Computed values

DFT-PBEsol run on WMo2CrN4 (P-3m1) finished: DOS within ~0.4 eV of EF = 0.475 states/eV per atom
DFT-PBEsol run on ZrTiSiGe (Pm), Al substituting for Si (next to 2 Ge, 4 Ti and 3 Zr), 12.5% Al finished: DOS within ~0.4 eV of EF = 0.415 states/eV per atom
PBE+SOC run on Pb3GeSn2 (P3m1) finished: DOS within ~0.4 eV of EF = 0.186 states/eV per atom
DFT (r2SCAN) run on Ni2In3 (P-3m1), neutral In vacancy (6-fold site), 30-atom cell finished: DOS within ~0.4 eV of EF = 0.382 states/eV per atom